Calculated properties

vitreous InGaZnO4, reaction In-O + H2O → In-OH + H-O of one molecule with one In-O bond, at one 2.09 Å bond picked as typical, with the attacked In bonded to 5 O, and the leaving O to 1 Ga, 1 Zn and 1 In at angles of 102° and 137° to the bond / rev-vdW-DF2 on r2SCAN+rVV10 geometries (remark: barely checked against measurements; a learned potential made the glass; other bonds change too; probably about 0.2 eV too low, to judge by coupled cluster on molecules; the search is unsure in glasses with a metal; the attacked bond doesn't fully break) / energy of the activated complex relative to the free gas and the bare glass: 1.34 eV